Calculated properties

We ran DFT (PBEsol) on Hf4Ti2SiGe3 (Amm2) and found that its computed Eg is 0.00 eV.

We ran RS-DDH on LaLuTa2N4O2 (Fmm2) and found that its median optical excitation energy is 5.536 eV.

We ran HSE06 hybrid DFT on a (1 1 0)-oriented Rh8Pd surface (I4/mmm) (thickness t = 11.4 Å) (remark: doubtful: it includes the strain energy of another functional's geometry) and found that its surface energy σ is 2.74 J m⁻².

We ran r2SCAN+SOC on a (10-11)-oriented Ta2W2Mo surface (R-3m) (thickness t = 11.3 Å) and found that its computed Eg is 0.00 eV.